| crystal | space group | system | functional | remark | result |
|---|---|---|---|---|---|
| NbNi | Pmma | +2.4% uniaxial strain along [001] | DFT-HSE06 | - | electronic density of states near the Fermi level (within about 0.2 eV) 0.624 states/eV per atom |
| Zr4MoC4 | I4/m | - | DFT-r2SCAN | - | electronic density of states near the Fermi level (within about 0.2 eV) 0.412 states/eV per atom; G_H 142.3 GPa; aggregate Young's modulus Y (VRH) 346.5 GPa; elastic tensor component C11 422.4 GPa; elastic tensor component C12 101.5 GPa; elastic tensor component C13 95.73 GPa |
| 1T-niobium diselenide | - | +2.4% axial strain in the [1-100] direction | r²SCAN+D3(BJ) | - | electronic density of states near the Fermi level (within about 0.2 eV) 0.624 states/eV per atom; average band velocity magnitude at E_F 4.394 10⁵ m/s; E(ε) − E(0) 4.661 meV atom⁻¹; axial stress under uniaxial loading (tensile positive) 2.823 GPa |
| CoPt3Pd4 | C2/m | - | DFT-HSE06 | - | electronic density of states near the Fermi level (within about 0.2 eV) 0.530 states/eV per atom; spin polarisation in the vicinity of the Fermi level -44.49 %; maximum spin magnetic moment on a single atom 2.499 μB |
| Zr4CuAl | P4/mmm | - | revTPSS | - | electronic density of states near the Fermi level (within about 0.2 eV) 0.839 states/eV per atom |
| Ba2NiAg3Si2 | P3m1 | - | DFT-r2SCAN | - | electronic density of states near the Fermi level (within about 0.2 eV) 0.421 states/eV per atom |
| ZnGeTe | P3m1 | - | r²SCAN+rVV10 | - | electronic density of states near the Fermi level (within about 0.2 eV) 0.347 states/eV per atom; average band velocity magnitude at E_F 8.105 10⁵ m/s |
| SnZrSe2Te2 | Cm | (100) biaxial strain, ε_∥ = -3.6%, ε_⊥ = 0 | rev-vdW-DF2 | - | electronic density of states near the Fermi level (within about 0.2 eV) 0.302 states/eV per atom; E(ε) − E(0) 24.63 meV atom⁻¹; half-trace of the in-plane stress tensor (compression negative) -3.933 GPa |
| IrGa2Al6 | P-62m | - | DFT (LDA) | - | electronic density of states near the Fermi level (within about 0.2 eV) 0.297 states/eV per atom |
| LuNi2Al5 | Immm | - | DFT-r2SCAN | - | electronic density of states near the Fermi level (within about 0.2 eV) 0.272 states/eV per atom |
| A15 V3Au | Pm-3n | +1% uniaxial strain along [001], other dimensions held | MS-PBEl | - | electronic density of states near the Fermi level (within about 0.2 eV) 1.582 states/eV per atom; E(ε) − E(0) 1.365 meV atom⁻¹; axial stress under uniaxial loading (tensile positive) 3.144 GPa |
| TaCo | P4/nmm | - | PBEsol+SOC | - | electronic density of states near the Fermi level (within about 0.2 eV) 1.238 states/eV per atom |
| TaNiCu2 | Pmmn | - | DFT (LDA) | - | electronic density of states near the Fermi level (within about 0.2 eV) 0.554 states/eV per atom |
| SnSbSe2 | P21/m | (001) biaxial strain, ε_∥ = -1.5%, ε_⊥ = 0 | DFT (LDA) | - | electronic density of states near the Fermi level (within about 0.2 eV) 0.189 states/eV per atom |
| MgHf2N | C2/m | - | WC | - | electronic density of states near the Fermi level (within about 0.2 eV) 0.632 states/eV per atom; average band velocity magnitude at E_F 3.464 10⁵ m/s |
| MgAuP | P63/mmc | - | DFT-r2SCAN | - | electronic density of states near the Fermi level (within about 0.2 eV) 0.140 states/eV per atom |
| CaInBr6 | Fm-3m | - | r²SCAN+D3(BJ) | - | electronic density of states near the Fermi level (within about 0.2 eV) 1.063 states/eV per atom |
| Ir3Si | I4/mcm | +4.5% biaxial strain in the (001) plane | DFT-PBEsol | - | electronic density of states near the Fermi level (within about 0.2 eV) 0.869 states/eV per atom; E(ε) − E(0) 70.87 meV atom⁻¹; half-trace of the in-plane stress tensor (compression negative) 15.95 GPa |
| Pt7Al | Fm-3m | +3% axial strain along [111] at fixed cross-section | r²SCAN+SOC | doubtful: the average over energy may be far from the value at the Fermi level itself, and can even change the other way | electronic density of states near the Fermi level (within about 0.2 eV) 0.973 states/eV per atom |
| tetragonal dichromium boride | - | biaxially strained by +1% in the (001) plane | DFT-r2SCAN | - | electronic density of states near the Fermi level (within about 0.2 eV) 0.778 states/eV per atom; E(ε) − E(0) 3.265 meV atom⁻¹; half-trace of the in-plane stress tensor (compression negative) 5.538 GPa |
| C11b Cr2Al | I4/mmm | +0.5% uniaxial strain along [001] | DFT-HSE06 | - | electronic density of states near the Fermi level (within about 0.2 eV) 0.454 states/eV per atom; average band velocity magnitude at E_F 5.033 10⁵ m/s |
| CuCo2Sn2 | Pmma | - | WC | - | electronic density of states near the Fermi level (within about 0.2 eV) 0.679 states/eV per atom; spin polarisation in the vicinity of the Fermi level -16.23 %; maximum spin magnetic moment on a single atom 0.310 μB |
| ScTa2Ga4 | I4/mmm | lattice parameters set to ScV2Ga4 values | v2-sregTM | - | electronic density of states near the Fermi level (within about 0.2 eV) 0.382 states/eV per atom |
| HfZrIr2Co2In2 | P-4m2 | (001) biaxial strain, ε_∥ = -2.4%, ε_⊥ = 0 | DFT-PBEsol | - | electronic density of states near the Fermi level (within about 0.2 eV) 0.474 states/eV per atom; spin polarisation in the vicinity of the Fermi level 29.06 %; maximum spin magnetic moment on a single atom 0.865 μB; magnetocrystalline anisotropy energy (MAE, easy axis positive) -0.066 meV atom⁻¹; volumetric magnetocrystalline anisotropy K_mc (positive for easy axis, negative for easy plane) -0.693 MJ/m³; orbital contribution to the magnetic moment of the most magnetic element 0.019 μB |